Simulation summary

Q: What does r²SCAN+D3(BJ) give for a nanosheet of GaSF [#58] (4 monolayers)?
A: The cleavage energy is 0.42 J m-2.